{"compound": "amorphous indium gallium zinc oxide (In:Ga:Zn = 4:1:1 in atomic ratio) with interstitial hydrogen", "system": "174-atom sample no. 1", "method": "HSE06 + transition-state theory with r²SCAN prefactors", "remark": "a learned potential made the glass; the activation energy is too high, to judge by measurements", "log10 of the diffusivity's Arrhenius prefactor in cm²/s (charge +1, 100 to 400 °C)": -0.9}
{"compound": "an O vacancy in amorphous In-Ga oxide (In:Ga = 3:1)", "system": "180-atom sample no. 5", "method": "HSE06 (relaxed in HSE06) + transition-state theory with r²SCAN prefactors", "remark": "a learned potential made the glass; not checked against measurements; corrected for the glass's own relaxation", "log10 of the diffusivity's Arrhenius prefactor in cm²/s (charge +2, 100 to 400 °C)": -1.3}
{"compound": "H_i defect in amorphous In-Zn oxide, cation ratio In:Zn = 5:1", "system": "174-atom sample no. 7", "method": "HSE06 + transition-state theory with r²SCAN prefactors", "remark": "a learned potential made the glass; the activation energy is too high, to judge by measurements", "log10 of the diffusivity's Arrhenius prefactor in cm²/s (charge +1, 100 to 400 °C)": -1.8}
{"compound": "H_i defect in amorphous In-Zn oxide, cation ratio In:Zn = 1:5", "system": "150-atom sample no. 2", "method": "HISS + transition-state theory with r²SCAN prefactors", "remark": "a learned potential made the glass; the activation energy is too high, to judge by measurements", "log10 of the diffusivity's Arrhenius prefactor in cm²/s (charge +1, 100 to 400 °C)": -1.1}
{"compound": "an O vacancy in amorphous InGaZnO4 of low density (5.24 g/cm³)", "system": "168-atom sample no. 1", "method": "DD-PBE0 + transition-state theory with r²SCAN prefactors", "remark": "a learned potential made the glass; not checked against measurements; corrected for the glass's own relaxation", "log10 of the diffusivity's Arrhenius prefactor in cm²/s (charge +2, 100 to 400 °C)": -1.8}